Computed values

Crystal	Space group	Case	Theory	Result
PbMgSeTe	R3m	-	PET-MAD-S 1.6 (machine-learned potential)	volume 27.8 Å^3/atom
GaAl2N2P	P2_1	with the lattice vectors of GaAl2N2As	HSE06@PBE	theoretical E_gap 3.29 eV
Re3B	Cmcm	-0.75% (001) biaxial strain	r²SCAN	D(E) averaged from about 0.2 eV below to about 0.2 eV above E_F 0.546 states/eV per atom; E_strain 2.567 meV per atom; average of the two in-plane principal stresses (tension taken as positive) -4.415 GPa
ScCr4Mn	P-3m1	-	GGA-PBE	highest spin moment of any atom 2.750 Bohr magnetons